Simulation summary

compound & space group & system & functional & remark & result \\
\hline
ordered MgSe0.5Te0.5 & I-42d & (100)-plane biaxial strain: -1.5% & DFT-PBEsol & - & E_strain 1.626 meV/atom; direction-averaged in-plane stress σip (positive for tension) -0.588 GPa \\
NiAs-type TiAs & P6_3/mmc & - & DFT-r2SCAN & - & atomic volume 17.6 Å3/atom \\
Na2HgSiSeTe3 & Cm & - & DFT-r2SCAN & - & elastic Debye temperature θD 140.1 K \\
MgPb2SnTe3S & Pm & - & LDA (VWN) & doubtful: it includes the strain energy of another functional's geometry & excess enthalpy over a mechanical mixture of P2/m MgPb2SnTe4 and P2/m MgPb2SnS4 29.47 meV/atom \\